First-principles data

Crystal  Space group  Case  Functional  Remark  Result
LaScC (lanthanum scandium carbide)  Pmmn  (0 1 0)-oriented surface, 9.2 Å film  PET-OMat-S (machine-learned potential)  -  specific surface energy 0.58 J m-2
Zr3GeS2Se6  P1  -  r2SCAN+D3(BJ)  doubtful: it includes the strain energy of another functional's geometry  formation energy per atom -1.23 eV/atom
MnFe3PtPd  -  (110) film, about 8 Å thick (on the ordered crystal's own axes), with Ti for the outermost Mn  DFT (PBEsol)  doubtful  work function φ 4.89 eV
ZrNbN (zirconium niobium nitride)  P4/nmm  (1 0 1)-oriented surface, 9.1 Å film  r2SCAN+rVV10  -  work function φ 4.00 eV